DFT results

| formula | symmetry | case | method | remark | result | observed |
|---|---|---|---|---|---|---|
| CdRh$_3$ | P6$_3$/mmc, No. 194 | - | r²SCAN | - | volume 15.0 Å³ per atom | - |
| ordered Cd$_{0.4}$Mg$_{0.6}$S$_{0.4}$Te$_{0.6}$ | R3m, No. 160 | +2% biaxial strain in the (0001) plane | AM05 | without LO-TO splitting | highest zone-center phonon frequency 303 cm⁻¹ | - |
| AlGaNP | Pmm2, No. 25 | - | r²SCAN | - | density 3.889 g/cm³; mean distance to the nearest neighbour 2.066 Å; lattice constant a 3.487 Å; lattice constant b 3.536 Å; lattice constant c 4.906 Å; mean distance from the N site to its 4 nearest neighbours 2.016 Å | - |
| CaCdC4N4S4 | C2 | - | HSE06 | - | formation energy -0.15 eV per atom | - |
| BaLaP$_2$Pd$_2$ | P-3m1, No. 164 | - | PET-MAD-S 1.6 (machine-learned potential) | - | lowest optical phonon at the zone centre (negative if imaginary) 73.23 cm⁻¹ | - |
| H$_6$K$_2$O$_6$Si | R-3, No. 148 | - | TASK | - | computed smallest direct gap 7.983 eV | - |
| Ir$_4$Mg$_3$Nb | P4/mmm, No. 123 | - | LAK | - | density of states within about 0.2 eV of the Fermi level 0.219 states/eV per atom | - |
| K3CuAg2C6 | C2/m | - | PET-MAD-S 1.6+D3(BJ) (machine-learned potential) | - | bulk modulus 34 GPa | - |
| O$_3$Sb$_2$Zr$_3$ | Cmcm, No. 63 | - | r2SCAN+D3(BJ)-ATM | - | formation energy -1.93 eV per atom | - |
| BrH phase III | - | at 1.5 GPa | PET-MAD-S 1.6+D3(BJ) (machine-learned potential) | without LO-TO splitting | highest zone-center phonon frequency 2248 cm⁻¹ | - |
| Au$_4$Zn | I4/mmm, No. 139 | - | r2SCAN+D4+SOC | - | formation energy -0.11 eV per atom | - |
| rhombohedral KNbO$_3$ | - | -2% biaxial strain in the (0001) plane | r²SCAN | - | static dielectric constant 40.8 | unstrained KNbO3 (perovskite, Amm2): static permittivity 700 (298 K) |